Computed values

* PdCoNiAuIn₆ (#6), +3% biaxial strain in the (001) plane: r²SCAN (remark: doubtful) energy relative to the unstrained structure 17.71 meV/atom
* InAlWO6 (P-31c), +1.2% biaxial strain in the (11-20) plane: GGA-PBEsol energy relative to the unstrained structure 2.583 meV/atom, mean in-plane stress σ∥ (positive = tensile) 3.397 GPa